First-principles data

- NiTiY in P4/nmm, no. 129: DFT-r2SCAN D_calc 5.57 g/cc, ΔE vs. competing phases -38 meV/atom, density of states at the Fermi level 1.00 per eV per atom
- Ta3ZrC4 in Cmmm, no. 65: DFT-r2SCAN D_calc 12.29 g/cc, ΔE vs. competing phases 0 meV/atom, cohesion energy 8.29 eV per atom, density of states at the Fermi level 0.29 per eV per atom